First-principles data

1. In3GaAlN5 in R3m, +1.5% biaxial strain in the (10-10) plane: vdW-DF3-opt2 (remark: doubtful: the gap is so narrow that the bands may be crossed or inverted) computed lowest direct band-gap energy E_dir 0.048 eV